At the DFT-PBEsol level, Cs3CuS (space group P63/mmc) shows a highest zone-centre vibration of the computed cell of 221.6 cm⁻¹ and a hole mass (harmonic mean over directions) of 3.010 m_e.
According to PET-OMAD-S (machine-learned potential), BiAgKCsI₄Br₂ (space group I4̄m2) has a highest zone-centre vibration of the computed cell of 154.4 cm⁻¹.
At the DFT-r2SCAN level, CdCsIBr₂ (space group P4/mmm) shows a highest zone-centre vibration of the computed cell of 162.0 cm⁻¹.
At the SevenNet-0 (machine-learned potential) level, lead molybdenum tungsten oxide (Pb₄MoWO₁₀) (space group Cm) shows a highest zone-centre vibration of the computed cell of 880.4 cm⁻¹ and an energy of mixing from Pb2MoO5 and Pb2WO5 in the C2/m structure of -0.034 meV/atom.
At the r2SCAN+D3(BJ) level, TeSe (space group P2) shows a highest zone-centre vibration of the computed cell of 212.6 cm⁻¹ and an energy of mixing from Te and Se in the P3121 structure of 12.17 meV/atom.
At the DFT-PBEsol level, cesium thallium tin chloride (Cs₃TlSn₂Cl₁₂) (space group P4̄m2) shows a highest zone-centre vibration of the computed cell of 302.3 cm⁻¹ and an energy of mixing from Tl2SnCl6 and Cs2SnCl6 in the Fm-3m structure of 3.215 meV/atom.
According to MACE-MPA-0 (machine-learned potential), In₂Al₂PAs₃ (space group Pm) has a highest zone-centre vibration of the computed cell of 364.2 cm⁻¹ and an energy of mixing from In4PAs3 and Al4PAs3 in the Pm structure of 16.48 meV/atom.
At the PET-MAD-S 1.6 (machine-learned potential) level, scandium yttrium gallium nitride (Sc₃YGaN₅) (space group Cmcm) shows a highest zone-centre vibration of the computed cell of 651.6 cm⁻¹.
At the MACE-MPA-0 (machine-learned potential) level, Cu₄NaS₂O₂ (space group P3m1) shows a highest zone-centre vibration of the computed cell of 616.9 cm⁻¹.
According to GFN1-xTB (tight binding), Sn3Si (space group Imm2) has a highest zone-centre vibration of the computed cell of 356.2 cm⁻¹ and an energy of mixing from Si and Sn in the P63/mmc structure of 48.20 meV/atom.
At the DFT-PBEsol level, BaPbTi2O6 (space group I4mm) shows a highest zone-centre vibration of the computed cell of 783.7 cm⁻¹.
At the DFT-PBEsol level, lithium gallium telluride (LiGaTe₂) (space group P4̄m2) shows a highest zone-centre vibration of the computed cell of 355.0 cm⁻¹.
According to Stillinger-Weber (force field), ordered HgS₀.₅Te₀.₅ (space group Pmn2₁) has a highest zone-centre vibration of the computed cell of 336.6 cm⁻¹.
According to PET-MAD-S 1.6 (machine-learned potential), SnGeSc₂Sb₂S₈ (space group C222) has a highest zone-centre vibration of the computed cell of 286.6 cm⁻¹.
According to DFT-PBE, Hg₃Cd₃S₃Te₂Se (space group P31m) has a highest zone-centre vibration of the computed cell of 234.8 cm⁻¹ and an energy of mixing from CdHgSSe and CdHgSTe in the P3m1 structure of -0.440 meV/atom.
At the PET-OMat-S (machine-learned potential) level, ordered GaSb₀.₇₅As₀.₂₅ (space group P4̄3m) shows a highest zone-centre vibration of the computed cell of 221.2 cm⁻¹ and an energy of mixing from GaAs and GaSb in the F-43m structure of 17.49 meV/atom.
At the PET-OMat-S (machine-learned potential) level, a nanosheet of ordered Mo₀.₇₅W₀.₂₅Te₂ shows a highest zone-centre vibration of the computed cell of 287.1 cm⁻¹.
At the PET-MAD-S 1.6 (machine-learned potential) level, LiKIBr (space group Cm) shows a highest zone-centre vibration of the computed cell of 234.5 cm⁻¹.
According to DFT-r2SCAN, Mg2SnSiN4 (space group P21) has a highest zone-centre vibration of the computed cell of 871.8 cm⁻¹.
According to DFT-PBE, Sn₃ZrLa₂K₂O₁₂ (space group I4mm) has a highest zone-centre vibration of the computed cell of 781.8 cm⁻¹.
At the DFT-PBEsol level, cubic TiBaO₃ (space group Pm3̄m) shows a highest zone-centre vibration of the computed cell of 738.5 cm⁻¹.
According to PET-OMat-S (machine-learned potential), GaInAsP (space group I2₁2₁2₁) has a highest zone-centre vibration of the computed cell of 319.7 cm⁻¹ and an energy of mixing from InGaAs2 and InGaP2 in the P-4m2 structure of 3.928 meV/atom.
According to SevenNet-l3i5 (machine-learned potential), BaSrAlNbO6 (space group I4/mmm) has a highest zone-centre vibration of the computed cell of 850.8 cm⁻¹.
At the SevenNet-l3i5 (machine-learned potential) level, ordered Zn₀.₂₅Cd₀.₇₅O (space group Pm3̄m) shows a highest zone-centre vibration of the computed cell of 404.8 cm⁻¹.
At the PET-OMAD-S (machine-learned potential) level, zinc-blende SnC (space group F-43m) shows a highest zone-centre vibration of the computed cell of 625.8 cm⁻¹.
At the DFT-PBE level, barium zirconium titanium oxide (Ba₂ZrTiO₆) (space group Fm3̄m) shows a highest zone-centre vibration of the computed cell of 739.5 cm⁻¹.
At the DFT-PBE level, hafnium zirconium titanium oxide (HfZrTi₂O₈) (space group I4̄m2) shows a highest zone-centre vibration of the computed cell of 883.7 cm⁻¹ and an energy of mixing from ZrTiO4 and HfTiO4 in the I41/amd structure of 0.184 meV/atom.
According to BLYP, cubic HgTe (space group F4̄3m) has a highest zone-centre vibration of the computed cell of 105.3 cm⁻¹.
At the DFT-PBEsol level, ordered Mg₀.₅Zn₀.₅O (space group P4/mmm) shows a highest zone-centre vibration of the computed cell of 498.6 cm⁻¹ and an energy of mixing from ZnO and MgO in the Fm-3m structure of -8.220 meV/atom.
According to vdW-DF2, trigonal NbLiO₃ has a highest zone-centre vibration of the computed cell of 828.0 cm⁻¹.
According to DFT-PBEsol, Cs3BiSbBr9 (space group P3m1) has a highest zone-centre vibration of the computed cell of 200.1 cm⁻¹ and an energy of mixing from Cs3Sb2Br9 and Cs3Bi2Br9 in the P-3m1 structure of -0.094 meV/atom.
According to DFT-r2SCAN, ZrAs₂S₆ (space group P4₂/m) has a highest zone-centre vibration of the computed cell of 469.8 cm⁻¹.